Computed values

Formula; Symmetry; Case; Method; Remark; E_vac − E_VBM [eV]
lead hexafluorozirconate; Cmme; (110) surface plane, 9.3 Å film; DFT (r2SCAN); -; 8.83
Rb2Au2SeTe; Amm2; (010) surface, 3.5 Å film; DFT (LDA); doubtful: the cells may differ in a second way, such as a distortion that only some of them made, so their differences needn't come from the stated change; 3.93
Hf₂ZrSe₆; C2/m; atomically thin sheet, 1 layer; HSE06@PBE; -; 6.01
yttrium iodide; R3̄; atomically thin sheet, 2 layers; r2SCAN+D3(BJ); -; 6.82
layered perovskite NaLaTiO₄; -; (100) surface plane, 3.7 Å film; DFT (PBEsol); -; 5.69
Zn₂OSe; I4̄2d; (110) surface plane, 5.4 Å film; DFT (PBEsol); -; 5.75
Sn₂PtS₆; R3̄; atomically thin sheet, 2 layers; TASK; -; 6.94
CuIn₂AsSe₂; I4̄m2; (100) surface plane, 4.2 Å film; DFT (LDA); -; 5.03
nickel dioxide; P6₃mc; atomically thin sheet, 3 layers; HSE06+D3; -; 9.59
rock-salt strontium sulfide; Fm3̄m; (110) surface plane, 6.3 Å film; DFT (r2SCAN); -; 3.89
tetragonal CsAuBr₃ perovskite; I4/mmm; (100) surface plane, 7.6 Å film; DFT (r2SCAN); -; 6.67
Ga2SSeTe; Cm; (010) surface, 7.8 Å film; hybrid DFT (HSE06); -; 6.23
SnGe3; C2; (100) surface, 16.7 Å film, hydrogen-capped; BEEF-vdW; -; 4.62
Bi₂S₂Se; Immm; (100) surface plane, 12.2 Å film; rev-vdW-DF2; -; 5.42
CoVO₄; C2/m; (001) surface plane, 11.8 Å film; DFT (PBEsol); -; 5.77
YAgS2; C2/m; (100) surface, 13.0 Å film; DFT (LDA); -; 5.29
Cs2BaCd2O4; C2/m; (010) surface, 7.9 Å film; rVV10; -; 3.70
PbO2; Pnnm; (001) surface, 8.5 Å film; HSEsol+SOC; -; 7.76
SbS₂; -; point defect Se(S) (next to 1 Sb) in a sheet, 1 in 20; hybrid DFT (HSE06); doubtful: the cells may differ in a second way, such as a distortion that only some of them made, so their differences needn't come from the stated change; 5.40
scandium iodide; -; atomically thin sheet; N12-SX; -; 6.74
SnPt₂O₆; -; point defect V(O)⁰ (next to 1 Pt and 2 Sn) in a sheet, 27-atom cell; DFT (PBEsol); doubtful; 6.72
ordered Mg₀.₅Hg₀.₂₅Zn₀.₂₅Se; I4̄2m; (100) surface plane, 14.8 Å film; N12; -; 5.40
Rb₂LiRhBr₆; P3̄m1; (101̄0) surface plane, 6.3 Å film; TM; -; 5.27
ordered Ge₀.₅Si₀.₅O₂; P2₁/c; (001) surface plane, 9.4 Å film; AM05; -; 6.88